Simulation summary

* cadmium(II) selenide (space group P6₃mc, No. 186), IDB*-type inversion domain boundary on the (10-10) plane, laterally displaced from the ideal structure: HSE06 on r2SCAN geometries (remark: not checked against measurements) fault energy per unit area 86.5 mJ/m²
* adsorbed Sn adatom on a free-standing single puckered layer of SnS: r2SCAN+rVV10 (remark: not checked against measurements) formation enthalpy of the neutral defect relative to α-Sn 1.64 eV, zero-charge formation energy in Sn-rich growth conditions 1.64 eV, zero-charge formation energy in S-rich growth conditions 2.41 eV
* indium(III) nitride (space group P6₃mc, No. 186), (0001) I1 intrinsic stacking fault, 3% tensile strain normal to the plane, including the work done against the constant normal stress: PBEsol on r2SCAN geometries potential energy offset for electrons across the fault, cation-face side minus anion-face side -0.061 eV
* gaseous GaMe(SH), name: methyl(sulfanyl)gallium: binary-encounter-Bethe (BEB) theory on Hartree-Fock orbitals with an ωB97M-V threshold (remark: not checked against measurements) 8 eV total electron ionisation (EI) cross-section 0.0553 Å², 10 eV total electron ionisation (EI) cross-section 0.374 Å², 12 eV total electron ionisation (EI) cross-section 1.12 Å², 15 eV total electron ionisation (EI) cross-section 2.40 Å², 20 eV total electron ionisation (EI) cross-section 4.89 Å², 30 eV total electron ionisation (EI) cross-section 7.89 Å²
* carborundum (space group P6₃mc, No. 186), single Shockley stacking fault (1SSF) (3,1) on the (0001) plane, 4H polytype, Zhdanov notation read towards the Si face: r²SCAN fault energy per unit area 15.0 mJ/m²
* Si(100)-(2×1):H,OH with one of each on every dimer and all OH along the same edge of the row, C atom (in CH2O2; bonded to H and 2 O, and to Si of the surface) of reacted HCOOH (inserted into a surface Si-Si bond), surface concentration Γ = 0.85 nm⁻²: r2SCAN+rVV10 (remark: other products may be lower) r(C-H) 1.10 Å, r(C-O) 1.41 Å, distance from adsorbate C to the bonded surface Si atom 1.94 Å, vertical distance above the highest heavy atom of the adsorbate-free surface -0.1 Å
* amorphous Al₂O₃ with 7.2 OH/nm², acetic acid adsorbed, lateral cell area: 1.11 nm²: r2SCAN+rVV10 (remark: not checked against measurements; includes a surface proton's move; one patch of a glass that a learned potential made; the slab has a lower form) adsorption energy of the intact molecule, negative when bound -1.50 eV
* amorphous InGaZnO4 (cooled at 3 K/ps), O atom (bonded to 2 In and 2 Zn; 2.58 Å from the defect) at interstitial H (charge -1; as H on metal; nearest metals Zn at 1.6 Å, Zn at 1.9 Å, In at 2.5 Å, Zn at 2.7 Å and In at 2.8 Å): r²SCAN (remark: not checked against measurements; a learned potential made the glass; usually not the lowest form at this charge; includes a lasting rearrangement of the glass; without the cell's charged background, about 0.2 eV higher per unit of positive charge; with the core hole its sign may differ) O 1s XPS binding energy shift (initial-state approximation) referenced to the mean of all O sites in the defect-free film 0.00 eV, initial-state O 1s core-level binding energy shift relative to the same atom in the defect-free structure -0.12 eV